1. V_Ge near the interface of SiO2 on a strain-relaxed Si0.25Ge0.75(001) substrate, d_int = 9.0 Å in Si0.25Ge0.75 (interface #2), 1NN shell: 3 Ge, 1 Si: r2SCAN meta-GGA (remark: one site in one model; a nearby site is lower; a lower state of another sort isn't counted; the same calculation in HSE06 missed its lab check) transition level above valence band of Si0.25Ge0.75 (0/-1) 0.01 eV